Compound & Symmetry & Theory & Result \\
\hline
Y6Ga2O & P21/c & r2SCAN meta-GGA & largest atom-resolved magnetic moment 0.18 μB; magnetic polarization J 0.21 T; absolute value of the spin polarization at E$_{F}$ 92 % \\
Sc$_{4}$Zr$_{5}$ & P6/mmm, hexagonal & r2SCAN meta-GGA & largest atom-resolved magnetic moment 0.20 μB; magnetic polarization J 0.00 T; absolute value of the spin polarization at E$_{F}$ 0.00 %; energy gain of the FM state over the most stable alternative spin configuration -15 meV per magnetic atom \\
BiCu7O12 & Im-3 & r2SCAN+U & largest atom-resolved magnetic moment 0.86 μB; magnetic polarization J 0.00 T \\
PbBiMnO$_{4}$ & Pbam, orthorhombic & r2SCAN meta-GGA & largest atom-resolved magnetic moment 3.26 μB; magnetic polarization J 0.00 T; energy gain of the FM state over the most stable alternative spin configuration -52 meV per magnetic atom \\